First-principles data

rMS-RPBEl predicts that Pb on the Hg site (Pb_Hg) in stannite HgCu2SiTe4 in #121 (site fraction 1/4) (remark: doubtful) has a total magnetization of the cell of 0.162 μ_B and a maximum local spin moment of 0.018 μ_B.
LDA gives the ZrFe6Ge4(0001) surface in #166 (6.6 Å thick layer) (remark: not the ground state) a maximum local spin moment of 2.662 μ_B.
r2SCAN gives Hg on the Ga site (Hg_Ga) (next to 4 Au and 8 Rh) in Ga2AuRh4Mn in #123 (site fraction 1/8) an average DOS within approximately ±0.4 eV of the Fermi level of 0.761 states/eV per atom, a spin polarization near the Fermi level of 26.18 %, a total magnetization of the cell of 12.47 μ_B and a maximum local spin moment of 3.501 μ_B.
r2SCAN+rVV10 gives ZrV2MnO6 in #146 a maximum local spin moment of 4.244 μ_B.
HSE06 predicts that CsRbTe3 in Cmc21 has a formation energy of -0.84 eV atom⁻¹.
PBEsol gives the (10-10) surface of NbMo2 in P-3m1 (11.6 Å film) an average DOS within approximately ±0.2 eV of the Fermi level of 0.771 states/eV per atom.
PBEsol predicts that a neutral Te vacancy (V_Te) (next to 1 Mo and 2 Zr) in a sheet of Mo2ZrSe4Te2 (calculated in a cell of 27 atoms) (remark: doubtful) has an electron work function of 4.91 eV.
EAM (force field) predicts that the Pt2Mo(001) surface in #71 (4.1 Å thick layer) has a surface energy per unit area of 2.44 J/m².
HSE06 predicts that the (001) surface of Ti4SnTe8 in F-43m (5.6 Å film) has a maximum local spin moment of 0.623 μ_B.
PBEsol gives a neutral Au antisite on the Ga site (Au_Ga) in Ga3AuPd2Mg3 in #189 (calculated in a cell of 27 atoms) an average DOS within approximately ±0.4 eV of the Fermi level of 0.333 states/eV per atom.
PBEsol predicts that Al on the Mo site (Al_Mo) in MoP2 in #36 (site fraction 1/12) has a substitutional energy of 2.74 eV.
r2SCAN gives HfSiO4 in #109 a reciprocal of the direction-averaged inverse hole effective mass of 1.728 m_e.